DFT results

- Ti–O bond cleavage in Ti(OH)$_{3}$-OTi(OH)$_{3}$ (a cluster model of TiO$_{2}$) by HF$_{2}$⁻ in aqueous solution, 2 additional explicit water molecules, 1 M etchant, pathway in which the metal first binds the incoming group: ωB97M-V/SMD//B3LYP-D4 (remark: this method missed its lab check; the change with temperature is unreliable; the metal has fewer neighbors than in many solids, so may react far more easily than its film; the metal may hold too few waters; ωB97M-V's barriers on metals are below measured ones; forms with a further bridge, which can be much lower, were left out) overall free-energy barrier ΔG‡ (80 °C, largest climb from the reactants or any earlier minimum) 39.9 kJ mol⁻¹, log10 of the reaction rate per bond in 1/s from the Eyring equation at 80 °C with 1 M etchant 7.0
- reaction of aqueous F⁻ and NH$_{4}$⁺ with Si(SiH$_{3}$)(OH)$_{2}$-H that breaks its Si-H bond (a cluster representing silicon), microsolvated by 3 additional H2O, c(preassociated etchant) = 1 mol/L, associative path: ωB97M-V/SMD//B3LYP-D4 (remark: this method missed its lab check; the change with temperature is unreliable) overall free-energy barrier ΔG‡ (80 °C, largest climb from the reactants or any earlier minimum) 74.3 kJ mol⁻¹, log10 of the per-bond transition state theory rate in s⁻¹ at 80 °C with 1 M preformed etchant complex 1.9